Simulation summary

When NaPTeO₅ (space group P1̄, No. 2) is calculated with r²SCAN, the conduction-band density-of-states effective mass is 2.4 mₑ, the CB effective density of states at room temperature is 9.2e+19 cm⁻³, the energy of the next conduction band above the lowest one is 0.70 eV, the hole effective mass m_h* is 1.9 mₑ, the m*_DOS,h is 3.9 mₑ and the effective DOS N_v (T = 300 K) is 1.9e+20 cm⁻³.
When Sc₃RuRh₂Al₃ intermetallic (space group P6̄2m, No. 189) is calculated with r²SCAN, the λ at the reflectance dip is 640 nm and the dip reflectance is 41 %.
When the lithium zinc hydride LiZnH₃ (space group P2₁/m, No. 11) is calculated with r2SCAN+rVV10, the electron effective mass along [010] is 0.28 mₑ, the electron effective mass along a direction 17° from [101̄] is 1.6 mₑ and the electron effective mass along a direction 2° from [101] is 2.2 mₑ.
We ran r²SCAN on MgAg₃Ga₂ intermetallic (space group Cmmm, No. 65) and found that its bulk elastic modulus is 82 GPa.
When K3LuSb2O6 (space group P-3m1) is calculated with HSE, the calculated minimum direct band gap is 4.23 eV, the calculated band gap with SOC is 3.71 eV and the calculated smallest same-k valence-to-conduction gap with SOC is 4.16 eV.
When LaRhPd₂Al₄ intermetallic (space group R3̄m, No. 166) is calculated with r²SCAN, the absorptive part of the interband relative permittivity at 3 eV is 9.3 and the absorptive part of the interband relative permittivity at 5 eV is 7.8.
We ran r2SCAN+rVV10 on the yttrium magnesium selenide Y₄MgSe₇ (space group Cm, No. 8) and found that its d_NN(Mg–Se) is 2.65 Å and its d_NN(Y–Se) is 2.77 Å.
We ran r²SCAN on Mg₅IrPt₄ intermetallic (space group P4/mmm, No. 123) and found that its hyperbolic bandwidth is 0.00 eV and its average interband ε₂ between 800 and 2500 nm is 40.